Simulation summary

r2SCAN ΔSCF on r2SCAN+rVV10 geometries run on bare W(110) slab, surface W atom (bonded to 10 W, and to Cl of the adsorbate; level with the adsorbate-free surface's top heavy atom) beside intact adsorbed MoO2Cl2, surface coverage 0.88 nm⁻² (remark: its lab check passed, but had no case like this; partly dissociated, with a bond stretched by over 18%; at best metastable, as a reacted form is lower) finished: W 4f7/2 core-electron binding energy (CEBE) from EF on a scale anchored to one measured line = 31.28 eV, W 4f7/2 relative binding energy (substrate line set to zero) = -0.11 eV, W 4f7/2 BE shift from the substrate line (initial-state part only) = 0.06 eV, relaxation contribution to the W 4f7/2 chemical shift with respect to the substrate peak = -0.17 eV
LAK ΔSCF on r2SCAN geometries run on monoclinic HfO2(010) between W(110) electrodes with 5.6 more O per nm², mean line of the regular W atoms inside the electrode in a stack (remark: one small model of the interface) finished: BE(W 4f7/2) from the Fermi level after calibration against a single measured line = 31.16 eV